Computed values

DFT-PBE gives CsAlH4 (cesium aluminum hydride) in I-4m2, no. 119 an a-axis length of 7.240 angstrom, a ρ_calc of 2.261 g/cm^3, an average nearest-neighbour interatomic distance of 1.879 angstrom and a smallest separation between any aluminum atom and another atom of 1.640 angstrom.